DFT results

With r2SCAN+D3(BJ), we obtain for Al1 In2 N1 Sb2 (space group I-4m2) (remark: doubtful: it includes the strain energy of another functional's geometry) an enthalpy of formation of 0.06 eV/atom.